Computed values

At the r2SCAN+rVV10 level, CuAlSiSe₄ (space group #82) shows a modulus of rigidity (G) of 27 GPa and a Young modulus of 69 GPa. At the DFT (r2SCAN) level, the ScCu(201) surface (space group #62) shows a specific surface energy of 1.5 J/m2. At the DFT (r2SCAN) level, the (11-22) surface of LaPt4Zn6 (space group P-6m2) shows a work function φ of 4.1 eV. At the r2SCAN+rVV10 level, the Hf₅NiPb₃(21-30) surface (space group #193) (ISPIN = 1) shows a work function φ of 4.2 eV. At the DFT (r2SCAN) level, Mg4Cd2N (space group I41/amd) shows a bulk elastic modulus of 64 GPa. According to DFT (r2SCAN), Ti2NCl2 (space group P-3m1) has an E_form of -1.9 eV atom⁻¹. According to DFT (r2SCAN), Mg₅SeS₄ (space group #166) has a bulk elastic modulus of 77 GPa. At the DFT (r2SCAN) level, Cu₃InO₆ (space group #12) shows a cell volume per atom of 12 Å^3/atom. According to DFT (r2SCAN), the Zn₂TeS(010) surface (space group #8) (remark: on (010), next to S and Zn) has a r2SCAN H₂(g) dissociative chemisorption barrier of 1.163 eV, a r2SCAN final-state (FS) energy of H₂ split into neighbouring adsorbates of 1.03 eV and a transition-state energy E_TS for dissociative adsorption of H₂ (r²SCAN) of 1.16 eV. According to DD-RSH-CAM with spin-orbit coupling, Cd₂GeSiP₄ (space group #82) has a calculated bandgap of 2.1 eV. At the QSGW with the vertex level, Cu2In2TeS3 (space group C2) shows a minimum direct band gap from QSGW with vertex corrections of 1.20 eV. At the DFT (r2SCAN) level, the Mg₈Hg₃BeS₁₂(11-1) surface (space group #1) shows a specific surface energy of 0.5 J/m2. According to DFT-PBEsol, TbPd₅Ge (space group #123) has a bulk elastic modulus of 157 GPa. According to DFT (r2SCAN), dicobalt germanide (space group #62) has an elongation of the equilibrium morphology of 1.03, an ECS flatness of 1.01, an area fraction of the dominant facet family in the Wulff shape of 33 %, an average surface energy of the equilibrium crystal shape of 1.47 J/m2, a formation energy ΔE_f for a 5 nm crystallite of 0.146 eV atom⁻¹ and a sphericity Ψ of the equilibrium particle shape of 0.93. According to r2SCAN+rVV10, AuIn₃₁Te₁₆Se₃₂ (space group #8) has an E_form of -0.5 eV atom⁻¹. According to DFT (r2SCAN), Sc₆Cu₂O (space group #12) has a bulk elastic modulus of 84 GPa. According to hybrid DFT (HSE06), Ba₄CaAu₂O₈ (space group #139) has a calculated bandgap of 2.6 eV. At the DFT-PBEsol level, ThGa₂ (space group #141) shows a modulus of rigidity (G) of 71 GPa and a Young modulus of 174 GPa. According to DFT (r2SCAN), the Na₁₅Ge₄(110) surface (space group #220) has a NH₃ adsorption energy ΔE_ads in the molecular state from r2SCAN of -0.61 eV. At the hybrid DFT (HSE06) level, La₂₄MnTi₇O₄₈ (space group #8) shows a calculated bandgap of 1.6 eV. At the the study of a defect in HSE06 (with r2SCAN's lattice and size correction) level, Li in an interstitial position in Bi₃VO₇ (space group #2) shows a HSE06 donor ionization energy of 1.28 eV, a defect acceptor ionization energy E_A − E_V calculated with HSE06 of 3.19 eV and a HSE06 energy separation between the deepest defect level and the nearest band edge of 1.28 eV. At the DFT (r2SCAN) level, the (100) surface of Ti4Nb3Al9 (space group P4/mmm) shows a specific surface energy of 2.0 J/m2. At the DFT (r2SCAN) level, the Li₁₅Ge₄(110) surface (space group #220) (remark: on the second side of (110), O next to Li, H to Ge and Li) shows a dissociation barrier of adsorbed H₂O (r2SCAN) of 0.06 eV and a transition-state energy E_TS for dissociative adsorption of H₂O (r²SCAN) of -1.071 eV. According to the study of doping limits (r2SCAN, against HSE06's band edges), HfNF (space group #166) has an E_F − E_V at the p-type doping limit of 3.23 eV.